Ba4TaNbO9 (P3c1) | DFT (PBEsol) | formation energy -2.96 eV atom⁻¹
monoclinic CrHgTe4 (P2/m, #10) | MACE-MPA-0 (machine-learned potential) | formation energy -0.10 eV atom⁻¹
monoclinic Sc6Fe3Zn3BC2 (C2/m, #12) | N12 (remark: doubtful: it includes the strain energy of another functional's geometry) | formation energy -0.33 eV atom⁻¹
La2PdAgO6 (R-3) | SOGGA (remark: doubtful: it includes the strain energy of another functional's geometry) | formation energy -1.90 eV atom⁻¹
MgHg5SeTe5 (P3m1) | WC (remark: doubtful: it includes the strain energy of another functional's geometry) | formation energy -0.27 eV atom⁻¹
Hg3Cd2S5 (R3m) | rev-vdW-DF2 | formation energy -0.28 eV atom⁻¹
orthorhombic Au2CuIn (Pmmn, #59) | r2SCAN+SOC (remark: doubtful: it includes the strain energy of another functional's geometry) | formation energy -0.12 eV atom⁻¹
CoPt3 (Pm-3m) | RPA@PBEsol (remark: doubtful: it includes the strain energy of another functional's geometry) | formation energy -0.13 eV atom⁻¹
tetragonal Sn5Ge3O8 (I4mm, #107) | r2SCAN meta-GGA | formation energy -1.27 eV atom⁻¹
SnPt2SSe5 (P3m1) | r2SCAN+D3(BJ) | formation energy -0.46 eV atom⁻¹
hexagonal CaCu2Al (P63/mmc, #194) | PBEsol+D3(BJ) (remark: doubtful: it includes the strain energy of another functional's geometry) | formation energy -0.17 eV atom⁻¹
tetragonal RbKBi2P2O (I4mm, #107) | r2SCAN meta-GGA | formation energy -0.42 eV atom⁻¹